DFT results

| Compound | Symmetry | Case | Theory | Remark | Formation energy [eV] |
|---|---|---|---|---|---|
| Nb2Hf2C3 | P-1 | neutral Hf_i, 35-site supercell, all Δμ = 0 relative to the elemental phases | rMS-RPBEl | doubtful: it includes the strain energy of another functional's geometry | 6.46 |
| In2Sc2La2O | I4/mmm | neutral V_In, 35-site supercell, all Δμ = 0 relative to the elemental phases | MACE-MPA-0 (machine-learned potential) | - | 2.13 |
| Cu3Ni2Y2 | C2/m | neutral Cu_Y, 28-site supercell, all Δμ = 0 relative to the elemental phases | PBEsol | - | 1.90 |
| InGa6AlN8 | F-43m | neutral N vacancy (next to 3 Ga and 1 In), 32-atom cell, from the pure elements | r2SCAN | - | 2.90 |
| Pt5S2Se3Te5 | P3m1 | neutral Se-on-Pt antisite (site 2 of 5), 60-atom cell, from the pure elements | r²SCAN+SOC | doubtful: it includes the strain energy of another functional's geometry | 1.94 |
| cadmium sulfide | R3m | neutral V_S (site 3 of 3), 24-site supercell, μ_S at the S-rich limit | r2SCAN | - | 3.15 |
| Sn2CuAg5 | Fmm2 | neutral V_Cu, 32-site supercell, all Δμ = 0 relative to the elemental phases | r2SCAN | - | 0.09 |
| Ga8N7P | Cm | neutral V_Ga (site 5 of 6), 32-site supercell, all Δμ = 0 relative to the elemental phases | HSE06 | doubtful: it includes the strain energy of another functional's geometry | 6.86 |